A Zn substitutional on Hg (Zn_Hg) in defect chalcopyrite mercury thiogallate (space group No. 82) (1/5 substitution) was studied in PBE0@PBE, where its theoretical largest energy gap near the Fermi level equals 3.308 eV and its theoretical ε(lowest unoccupied) − ε(highest occupied) equals 3.308 eV. Measurements on undoped HgGa2S4 (I-4) find a band gap of 2.84 eV (300 K, same data interpreted as direct gap, unpolarized, optical measurements).
Within PBE+D3(BJ), a 2D slab of tolbachite (copper(II) chloride) (1 ML) is found to have a CBM depth below vacuum of 6.37 eV.
Cd3TeSe2 (space group No. 8) was studied in PBEsol, where its ρ_calc equals 5.713 g/cm^3, its average nearest-neighbour interatomic distance equals 2.664 angstrom, its a-axis length equals 22.84 angstrom, its b lattice parameter equals 4.405 angstrom, its lattice constant c equals 7.195 angstrom and its cell angle beta (conventional cell) equals 90.02 °.
The (11-20) surface plane of CoPd (space group No. 187) (film 7.9 angstroms in thickness) was studied in PBEsol, where its electron work function equals 4.72 eV.
Within HSE06@PBE, the (010) surface plane of gallium tantalate (space group No. 26) (film 15.0 angstroms in thickness) is found to have an ionization potential of 8.84 eV.
Within PBE, the (11-20) surface plane of ordered Sn0.25Si0.25Ge0.5 (space group No. 160) (H-capped slab of thickness 8.4 Å) is found to have a CBM depth below vacuum of 3.63 eV.
Ga substituting for Si (site 2 of 2) in α-Si3N4 (space group P31c) (1 in 12) was studied in PBE+D3(BJ) (remark: doubtful), where its net magnetic moment of the simulation cell (spin only) equals 0.468 μ_B and its maximum spin magnetic moment on a single atom equals 0.041 μ_B.
A Nb substitutional on Cr (Nb_Cr) in WCr2P3 (space group No. 187) (1/8 substitution) was studied in PET-OMat-S (machine-learned potential), where its ΔE_sub equals -0.44 eV.
A 2D slab of ZrSnSe4 (space group No. 10) (1 ML) was studied in PBE+D3(BJ), where its electron work function equals 5.82 eV.
A neutral interstitial Cu atom (Cu_i) in triniobium octachloride (space group No. 164) (44-atom cell, Cl-rich growth conditions) was studied in LDA (remark: doubtful: it includes the strain energy of another functional's geometry), where its ΔE_f equals 1.31 eV.
A Cl substitutional on C (Cl_C) (next to 1 Nb, 4 Ta and 1 Ti) in Ta2Nb3TiC6 (space group No. 6) (16.7% Cl-doped) was studied in PBEsol, where its density of electronic states g(E) within roughly 0.4 eV on either side of the Fermi level equals 0.431 states/eV per atom.
Within PET-OMat-S (machine-learned potential), FeRuZnGe (space group No. 139) is found to have an atomic volume of 13.3 Å³/atom.
A Bi substitutional on Sb (Bi_Sb) in iron triantimonide (space group No. 204) (1/24 substitution) was studied in PBEsol, where its ΔE_sub equals 0.39 eV.
Within r2SCAN, the (100) surface plane of aluminium vanadate (space group No. 119) (film 7.4 angstroms in thickness) is found to have a theoretical lowest direct bandgap of 1.705 eV.
In2Ga4As3P3 (space group No. 8) was studied in LDA, where its atomic volume equals 22.8 Å³/atom.
Within PBEsol, the (11-20) surface plane of TiNiSi4 (space group No. 166) (film 3.6 angstroms in thickness) is found to have an average nearest-neighbour interatomic distance of 2.299 angstrom, a geometric slab thickness excluding atomic radii of 2.111 angstrom and a smallest interatomic separation of 2.235 angstrom.